Formula  Symmetry  System  experiment  Method  Remark  Result
YIrP  P-62m  -  -  PBEsol  doubtful  300 K lattice-scattering resistivity along c 49.52 μΩ-cm
Ga₃PAsSb  Cm  fixed Al₃PAsSb cell  -  evGW0@r2SCAN  -  theoretical electronic band gap 1.34 eV
AlBa₂AsO₆  Fm3̄m  -  -  r2SCAN  -  mass per unit volume 6.644 g cm⁻³; ⟨dNN⟩ 2.077 Å; a-axis lattice constant 7.788 Å; average Ba-site bond length (12 nearest neighbors) 2.754 Å
Ga₄P₂BiSb  P4̄m2  -  -  HSE06  -  average electron effective mass 0.04 m₀
Eu3InO  Pm-3m  -  -  v2-sregTM  -  theoretical electronic band gap 0.00 eV
AlSc₆N₇  R3̄  -  -  r2SCAN  -  volume 11.0 Å³ per atom
Zn5SSe3Te  R3m  -  -  vdW-DF-C09  doubtful: it includes the strain energy of another functional's geometry  formation energy -0.44 eV per atom
niobium disulfide  R3̄m  -0.5% isotropic strain within the (0001) plane  -  r2SCAN+D3(BJ)  -  lowest zone-center optical phonon frequency (negative if imaginary) 225.6 1/cm
Li6YLuP4  C2/m  -  -  r2SCAN  -  average P-site bond length (10 nearest neighbors) 2.718 Å
SnAgCsCl₆  P312  -  -  r2SCAN  -  volume 34.6 Å³ per atom
Co₄V₄SiGe₃  P4̄3m  -  -  HSE06  -  excess enthalpy over a mechanical mixture of F4̄3m VCoGe and F4̄3m VCoSi 0.941 meV/atom; directional harmonic mean hole mass ⟨1/mh*⟩⁻¹ 1.195 m₀
BaSrIn2  P4/mmm  -  -  rMS-RPBEl  -  volume 37.1 Å³ per atom
AlMn₃Cr₂  P4/mmm  -  -  MVS  -  mean density of states in a window of roughly ±0.2 eV centred on EF 0.708 states/eV per atom
SrPt3Ga2  P6/mmm  -  -  TM  -  volume 18.1 Å³ per atom
MgCa₂Ba  Fm3̄m  -  -  PET-OMat-S (machine-learned potential)  -  longitudinal sound velocity vl (polycrystalline) 3.276 km/s; vt (polycrystal) 1.669 km/s; θD from elastic constants 164.8 K
Os₂Ca₂Ge₂C  C2/m  -  -  r2SCAN  -  mean density of states in a window of roughly ±0.2 eV centred on EF 0.323 states/eV per atom
Zn₂HgMgSe₄  P4̄m2  -3% isotropic strain within the (001) plane  -  TASK  -  theoretical lowest direct bandgap 1.969 eV
In2TiO5  Cmcm  -  -  r2SCAN  -  formation energy -2.34 eV per atom
Sr₃Ba₃P₃ICl₂  Cm  -3.6% isotropic strain within the (001) plane  -  r2SCAN  -  E(ε) − E(0) 18.09 meV/atom; average in-plane stress (tensile positive) -2.396 GPa
CdI2-type vanadium diiodide  P3̄m1  uniaxial [11̄00] strain of +3%  -  PBEsol+DMFT  -  highest long-lived on-site d-electron moment in the paramagnetic (PM) phase 3.024 Bohr magnetons; maximum instantaneous local moment of a d shell 3.112 Bohr magnetons
sulfur dioxide  P1  P = 2 GPa  -  HSE06+D3  -  theoretical lowest direct bandgap 4.641 eV
NaO₂Cl  C2/c  +1% strain along [001], no Poisson relaxation  -  r2SCAN  -  lowest zone-center optical phonon frequency (negative if imaginary) 77.34 1/cm; one-third of the trace of the high-frequency dielectric tensor 2.534; directionally averaged long-wavelength refractive index 1.592
NiSrP  P6̄m2  fixed SrPtP cell  -  HISS  -  lowest zone-center optical phonon frequency (negative if imaginary) 113.2 1/cm
Ga₂Na₆As₃P  Cm  -  -  r2SCAN  -  average Ga-site bond length (4 nearest neighbors) 2.504 Å
zinc-blende aluminum arsenide  -  +0.75% isotropic strain within the (110) plane  unstrained AlAs (F-43m): thermal conductivity 0.8 W/(cm K), or 80 W/(m K) (300 K)  r2SCAN  -  lowest zone-center optical phonon frequency (negative if imaginary) 351.1 1/cm; average κL at 300 K 98.91 W/m-K; average κL at 300 K (isotopically pure) 98.91 W/m-K
2H-aluminum phosphide  -  -  -  r2SCAN  -  volume 20.5 Å³ per atom
GaPSSe₃  P1  fixed GaAsSSe₃ cell  -  PBEsol  -  lowest zone-center optical phonon frequency (negative if imaginary) 50.07 1/cm
AlGaTe₂Se  Cc  -  -  r2SCAN  -  theoretical electronic band gap 1.84 eV
AgPt₇  Fm3̄m  fixed Pt₇Ni cell  -  HSE06  -  theoretical electronic band gap 0.00 eV
Mg₂SeTe  P4/mmm  +1.12% shear, axes [100] and [001]  -  MACE-MPA-0 (machine-learned potential)  -  E(ε) − E(0) 0.302 meV/atom; shearing stress (τ) 0.363 GPa
Al₂InBN₄  P4̄2m  -  -  r2SCAN  -  a-axis lattice constant 4.381 Å; cell length c 4.273 Å; mass per unit volume 4.771 g cm⁻³; ⟨dNN⟩ 1.778 Å; minimum first-shell distance around Al 1.912 Å; longest Al–neighbour distance in the first coordination sphere 1.912 Å
CoCr₂  Fd3̄m  -1.5% isotropic strain within the (111) plane  -  HSE06  doubtful: the average over energy may be far from the value at the Fermi level itself, and can even change the other way  mean density of states in a window of roughly ±0.2 eV centred on EF 0.472 states/eV per atom